Calculated properties

Co2 Hf1 In2 Ir2 Zr1 [P-4m2, no. 115], -1.6% biaxial strain in the (001) plane
functional: PBEsol+SOC
density of states within about 0.2 eV of the Fermi level: 0.487 states/eV per atom
largest spin moment on one atom: 0.892 μB
largest orbital moment on one atom, in size: 0.018 μB